Within PET-OMat-S (machine-learned potential), CdAu3MnBe3 in R3 is found to have a single-crystal elastic constant C11 of 116.5 GPa, a single-crystal elastic constant C12 of 142.8 GPa, a single-crystal elastic constant C13 of 74.83 GPa, a single-crystal elastic constant C33 of 197.2 GPa, a single-crystal elastic constant C44 of 24.46 GPa and a largest normal-mode wavenumber at the simulation cell's Brillouin-zone center of 437.6 cm-1.

Within PET-MAD-S 1.6 (machine-learned potential), AuAlSe2 in P3m1 is found to have a single-crystal elastic constant C11 of 57.22 GPa, a single-crystal elastic constant C12 of 43.64 GPa, a single-crystal elastic constant C13 of -3.52 GPa, a single-crystal elastic constant C33 of 57.95 GPa and a single-crystal elastic constant C44 of 0.03 GPa.

Within PET-MAD-S 1.6 (machine-learned potential), ScAs2S4I in P4/mmm is found to have a single-crystal elastic constant C11 of 81.51 GPa, a single-crystal elastic constant C12 of 53.47 GPa, a single-crystal elastic constant C13 of 32.83 GPa, a single-crystal elastic constant C33 of 70.35 GPa and a single-crystal elastic constant C44 of -18.03 GPa.

Experimentally, Nb (Im-3m) has a C11 of 245 GPa (bcc), a C12 of 133 GPa (bcc) and a C44 of 28.7 GPa (single crystal, 300 K). Within MACE-MPA-0 (machine-learned potential), niobium is found to have a single-crystal elastic constant C11 of 233.3 GPa, a single-crystal elastic constant C12 of 120.1 GPa and a single-crystal elastic constant C44 of -16.71 GPa.

AlNiTi in P3m1 was studied in DFT-PBE (remark: doubtful: differences from other cells or methods may come from unequal k-meshes, smearings or other settings), where its single-crystal elastic constant C11 equals 166.1 GPa, its single-crystal elastic constant C12 equals 78.63 GPa, its single-crystal elastic constant C13 equals 93.45 GPa, its single-crystal elastic constant C33 equals 248.0 GPa and its single-crystal elastic constant C44 equals 31.07 GPa.

Within DFT-PBEsol, tantalum hemicarbide in Fd-3m (remark: doubtful: the cell is unstable against strain in DFT) is found to have a single-crystal elastic constant C11 of 201.9 GPa, a single-crystal elastic constant C12 of 284.9 GPa and a single-crystal elastic constant C44 of 41.02 GPa.

InBN2 in P-6m2 was studied in rev-vdW-DF2 (remark: doubtful: the cell is unstable against strain in DFT), where its single-crystal elastic constant C11 equals -229600 GPa, its single-crystal elastic constant C12 equals 230100 GPa, its single-crystal elastic constant C13 equals 62.04 GPa, its single-crystal elastic constant C33 equals 32.20 GPa and its single-crystal elastic constant C44 equals 35.52 GPa.

La2CdMoO6 in R-3 was studied in MACE-MPA-0 (machine-learned potential), where its single-crystal elastic constant C11 equals 191.4 GPa, its single-crystal elastic constant C12 equals 122.3 GPa, its single-crystal elastic constant C13 equals 58.57 GPa, its single-crystal elastic constant C33 equals 119.9 GPa and its single-crystal elastic constant C44 equals 6.92 GPa.

TiZrZn2O6 in R3 was studied in SevenNet-l3i5 (machine-learned potential), where its single-crystal elastic constant C11 equals 257.4 GPa, its single-crystal elastic constant C12 equals 142.6 GPa, its single-crystal elastic constant C13 equals 80.25 GPa, its single-crystal elastic constant C33 equals 182.5 GPa and its single-crystal elastic constant C44 equals 13.81 GPa.

NbCa3CAs2 in P-6m2 was studied in MACE-MPA-0 (machine-learned potential), where its single-crystal elastic constant C11 equals 35.45 GPa, its single-crystal elastic constant C12 equals 66.20 GPa, its single-crystal elastic constant C13 equals 33.28 GPa, its single-crystal elastic constant C33 equals 100.5 GPa and its single-crystal elastic constant C44 equals 18.33 GPa.

Within GFN1-xTB (tight binding), Bi5SbTe6 in P3m1 is found to have a single-crystal elastic constant C11 of 71.32 GPa, a single-crystal elastic constant C12 of 39.44 GPa, a single-crystal elastic constant C13 of 36.76 GPa, a single-crystal elastic constant C33 of 56.20 GPa and a single-crystal elastic constant C44 of -4.72 GPa.

T-yttrium tantalate in I41/a was studied in PET-OMAD-S (machine-learned potential) (remark: doubtful: the cell is unstable against strain in DFT), where its single-crystal elastic constant C11 equals 243.1 GPa, its single-crystal elastic constant C12 equals 140.0 GPa, its single-crystal elastic constant C13 equals 63.86 GPa, its single-crystal elastic constant C33 equals 207.5 GPa and its single-crystal elastic constant C44 equals 25.43 GPa.